Fe7Co5PtNi (P4mm) | OFR2 | mean density of states in a window of roughly ±0.4 eV centred on E_F: 0.813 states/eV per atom | spin polarization around the Fermi energy: -64.86 % | maximum local spin moment: 2.960 μB
NaLiV2Se3S (C2/m), biaxially strained by +3% in the (001) plane, cell otherwise fixed | MACE-MPA-0 (machine-learned potential) | strain energy: 11.32 meV/atom | average in-plane stress (σ_xx + σ_yy)/2 (tensile > 0): 3.059 GPa
Hf2AlN (R-3m) | r²SCAN | atomic volume: 15.6 Å^3/atom
V4O5 (I4/m), on the lattice of Ti4O5 | PBEsol | total magnetic moment per atom: 0.52 μ_B/atom